Simulation summary

[PBEsol+DMFT] NbZrCN in P4/mmm: maximum long-time d-shell magnetic moment in the paramagnetic phase = 0.059 Bohr magnetons, highest instantaneous on-site magnetic moment of the d electrons = 1.648 Bohr magnetons, mass enhancement m*/m = 1.062
[LDA] Al₅Ni₄Cu in P4/mmm: average DOS within approximately ±0.2 eV of the Fermi level = 0.364 states/eV per atom